First-principles data

Formula, Space group, System, Method, Remark, Result
InI, -, atomically thin sheet, GGA-PBEsol, -, E_vac − E_CBM 2.87 eV
orthorhombic Pb2ZrNbO6, "Pmm2, #25", -, MACE-MPA-0 (machine-learned potential), without LO-TO splitting, highest-frequency Γ mode without LO–TO splitting 619 cm⁻¹
orthorhombic WMoSi4, "Cmme, #67", "(010) biaxial strain, ε_∥ = +2%, ε_⊥ = 0", optB88-vdW, -, mean density of states in a window of roughly ±0.4 eV centred on E_F 0.137 states/eV per atom; energy relative to the unstrained structure 15.95 meV/atom; average in-plane stress (tensile positive) 8.866 GPa
tetragonal HfSnTe4, "I-4, #82", -, optB88-vdW, -, theoretical electronic band gap 0.28 eV